DFT results

Mg3Pd2PtGa3 (P-62m) was studied in r²SCAN, where its interband ε2 (3 eV) equals 5.4 and its interband ε2 (5 eV) equals 5.0.
Within r²SCAN, La5In3O (I4/mcm) is found to have an interband ε2 (3 eV) of 7.3 and an interband ε2 (5 eV) of 6.5.